Compound, Space group, Functional, Result
Li₃MnRhO₆ (lithium manganese rhodium oxide), "C2, monoclinic", r2SCAN+U, E_f -1.72 eV per atom
Bi₂MnCrO₆ (bismuth manganese chromium oxide), "P1, triclinic", r2SCAN+U, second-order elastic constant C45 -1.8 GPa; second-order elastic constant C46 3.3 GPa; second-order elastic constant C56 8.6 GPa
Zr2Co2Al, P4/mbm, r2SCAN, net magnetization 0.00 μB per atom
KBaPSe₄, "Pnma, orthorhombic", r2SCAN+rVV10 shifted to the HSE06 gap, calculated absorption onset energy minus bandgap 0.37 eV; direct absorption onset at α = 10 μm⁻¹ 3.71 eV; direct absorption coefficient at 589 nm 0.16 per μm; maximum theoretical PV efficiency for a 0.5-micrometer-thick absorber (direct absorption only) 12.2 %
Na₃LiAg₄Cl₈ (sodium lithium silver chloride), "R3̄m, rhombohedral", r2SCAN, energy separation between the two highest valence bands 0.00 eV
C₁₅H₁₅IN₂O₄, "Cc, monoclinic", r2SCAN+rVV10, average volume of carbon atoms by Bader partitioning 10.1 Å^3; average volume of hydrogen atoms by Bader partitioning 5.3 Å^3; average volume of oxygen atoms by Bader partitioning 17.2 Å^3; average volume of nitrogen atoms by Bader partitioning 13.3 Å^3; average volume of iodine atoms by Bader partitioning 46.2 Å^3
Y₈Zn₂In intermetallic, "C2/m, monoclinic", r2SCAN, Y 4d orbital occupancy per atom 2.2; occupied Y 4d band centre relative to E_F -1.17 eV; Zn 3d orbital occupancy per atom 9.9; occupied Zn 3d band centre relative to E_F -7.12 eV; In 5s orbital occupancy per atom 1.2; occupied In 5s band centre relative to E_F -5.61 eV
Cs3CeBi2S6, C2/m, HSE06, calculated band-gap energy 2.84 eV